Simulation summary

Calculations on EuPdPtAl$_{2}$ (space group P4/nmm, no. 129) with DFT-r2SCAN yield a net magnetization of 0.00 Bohr magnetons per atom.